DFT results

C3H8ClNO4 (P2_1/c, no. 14) (at 1 GPa) was studied in r2SCAN+D3(BJ), where its CBM effective mass equals 1.26 mₑ.

Within HSE06, KBrCl6 (C2/m, no. 12) (remark: doubtful) is found to have a CBM effective mass of 0.59 mₑ.

Within mTASK, tetragonal CaTiO3 (I4/mcm) (-0.75% uniaxial strain along [001]) (remark: doubtful) is found to have a CBM effective mass of 0.82 mₑ.

Within r2SCAN, IrCoNb2Si2 (P-4m2, no. 115) (remark: doubtful) is found to have a CBM effective mass of 0.23 mₑ.